DFT results

Formula & System & Functional & Remark & Result \\
\hline
Si(100)-(2×1):H with one H on each dimer atom & etch step (*Si)2(*SiH)SiH + HF(g) → (*Si)(*SiH)SiHF + *SiH (HF breaking the Si-Si back bond), periodic surface cell, 1.18 nm² in area & rev-vdW-DF2//r2SCAN+rVV10 & not checked against measurements & E$_{ads}$ of the reactant prior to reaction (more negative = stronger binding) -0.19 eV; reaction energy from the separated reactants to the product -0.43 eV \\
α-cristobalite SiO2(101) with 4.9 single silanols per nm² & reaction O-InMe2* + O3 → O-InMe(CH2-OOOH)* (oxidant's insertion; following O-H* + InMe3 → O-InMe2* + CH4; the grafted In is bonded to one O and one OH of the surface), 1.63 nm² cell & ωB97M-V//r2SCAN+rVV10 & not checked against measurements; an electron probably moves on adsorption; the surface has already gained unpaired spins & adsorption energy before reaction, E(adsorbed) − E(separated) -0.45 eV \\